{"compound": "Hf4TeS3H4Br4", "space_group": "R3m", "method": "r2SCAN+rVV10", "remark": "doubtful: it includes the strain energy of another functional's geometry", "energy of mixing from HfSHBr and HfTeHBr in the R3m structure [meV/atom]": 4.501}
{"compound": "Hf2TeSH2Br2", "space_group": "Pm", "method": "HSE06+D3", "energy of mixing from HfSHBr and HfTeHBr in the R3m structure [meV/atom]": 2.833}